crystal, space group, functional, result
LaMg3Sb3(10-11), R-3, r2SCAN+rVV10, surface energy γ 0.68 J/m2
Rb2BaCr2O8(0001), R-3m, r2SCAN+rVV10, E_vac − E_VBM (semilocal DFT) 5.43 eV; electron affinity at the semilocal level 2.13 eV